Q: What does HSE06 on r²SCAN geometries give for an O atom (bonded to 1 Ga and 2 Zn; 4.00 Å from the defect) at interstitial H (charge +1; as a hydroxyl; nearest metals Zn at 2.4 Å, Zn at 2.6 Å, Zn at 2.6 Å, Zn at 3.0 Å and Ga at 3.0 Å) in a-GaZnO (Ga:Zn = 1:5) (remark: such values missed their lab check; a learned potential made the glass)?
A: The NQCC C_Q for ¹⁷O is 3.90 MHz.

Q: What does r²SCAN on r²SCAN+rVV10 geometries give for a C atom (bonded to O and 2 C, and to Si of the surface) of intact adsorbed hexafluoroacetylacetone (enol) on bare CoSi2(111), ending in a Si-Co-Si trilayer (coverage 0.91 per nm²)?
A: The C Bader charge (ground state) is 0.09 e, the Bader charge of C with the core hole (hole charge included) is -0.70 e and the gain in QTAIM electron population of the adsorbate due to the core hole (exaggerates the charge transfer) is 0.65.